## Mo₃Ni [Pm-3m, no. 221]
GGA-PBE results
bulk modulus: 242 GPa

## Heusler HfPd₂Al, under 8 GPa
GGA-PBEsol results
bulk modulus: 210 GPa

## Pb₂CdSTe₂ [P-3m1, no. 164]
DFT-LDA results
bulk modulus: 58 GPa

## Ga₂PAs [P-4m2, no. 115]
GGA-PBEsol results
bulk modulus: 77 GPa

## Be₂AlRh₃ [P-3m1, no. 164]
PET-OMAD-S (machine-learned potential) results
bulk modulus: 198 GPa

## CdInGaTe₄ [I-4, no. 82]
PET-OMAD-S (machine-learned potential) results
bulk modulus: 27 GPa

## ScAlN2 [P-4m2], +1% biaxial strain in the (001) plane
GGA-PBEsol results
bulk modulus: 165 GPa

## Sn₃Si₅ [P-4m2, no. 115]
PET-OMAD-S (machine-learned potential) results
bulk modulus: 64 GPa

## zincblende aluminum arsenide, uniaxially strained by +1.5% along [001]
GGA-PBEsol results
bulk modulus: 71 GPa
experimental value: unstrained AlAs (zincblende, F-43m): bulk modulus = 74 GPa

## antifluorite lithium sulfide
DFT-LDA results
bulk modulus: 46 GPa
experimental value: bulk modulus = 52 GPa

## RbSnAs [P6₃mc, no. 186]
DFT-LDA results
bulk modulus: 31 GPa

## TaNb₂ [I4/mmm, no. 139], fixed TaMo₂ cell
r2SCAN meta-GGA results
bulk modulus: 259 GPa

## ScYAl₂N₄ [R3m, no. 160]
PET-OMat-S (machine-learned potential) results
bulk modulus: 195 GPa

## cubic zinc telluride
GGA-PBEsol results
bulk modulus: 51 GPa
experimental value: bulk modulus = 51 GPa (cubic ZnS type, mean cation polyhedral modulus, equals crystal's by symmetry)

## Mo₂ZrCN₂ [P3m1, no. 156]
GGA-PBEsol results
bulk modulus: 308 GPa

## beryllium tungstate (BeWO₄) [F-43m, no. 216]
GGA-PBEsol results
bulk modulus: 87 GPa